CdGeO3 [R-3c, no. 167], +1% biaxial strain in the (0001) plane
functional: DFT (r2SCAN)
hole eff. mass (directional harmonic avg.): 2.009 m0
E(ε) − E(0): 2.940 meV atom⁻¹
average in-plane stress (σxx + σyy)/2 (tensile > 0): 4.758 GPa

alpha-quartz O2Si [P3221, no. 154], +2% uniaxial strain along [11-20], other dimensions held
functional: DFT-PBEsol
remark: doubtful
hole eff. mass (directional harmonic avg.): 3.402 m0

Mo2S5Se3W2 [Cm, no. 8]
functional: PBE+D3(BJ)
hole eff. mass (directional harmonic avg.): 0.769 m0

GaAl5P2Sb4 [Cm]
functional: mBJ
hole eff. mass (directional harmonic avg.): 0.323 m0